Simulation summary

Ba2Cu3O5 (Cmmm), (100) facet, 4.0 Å film / HSE06 hybrid DFT / N(E) within ~0.2 eV of E_F 0.373 states/eV per atom
La6PS5 (C2/m), (010) facet, 18.6 Å film / DFT (PBEsol) / N(E) within ~0.2 eV of E_F 0.465 states/eV per atom